First-principles data

r2SCAN+rVV10 run on C6H12N2O4 (P21, #4) finished: electrons per atom (filled shells, C 2p) = 2.5, band centre from the valence band top (filled shells, C 2p) = -5.10 eV, electrons per atom (filled shells, H 1s) = 0.6, band centre from the valence band top (filled shells, H 1s) = -5.69 eV, electrons per atom (filled shells, O 2p) = 4.7, band centre from the valence band top (filled shells, O 2p) = -2.85 eV